First-principles data

PBEsol run on α-cristobalite SiO2(101) with 4.9 single silanols per nm², band of the O-H stretch of OH bonded to Si (one mode per cell) at the reacting site after the step O-HfCl3* + HCOOH → O-HfCl2(O2CH)* + HCl (earlier: HfCl4 binds at O-H and loses Cl as HCl), 1.6 nm² cell (remark: not checked against measurements; another conformer than in r2SCAN+rVV10; the product may have lower forms; rough, from few k-points) finished: per-cell infrared absorption intensity summed over x and y in the surface plane = 390 km/mol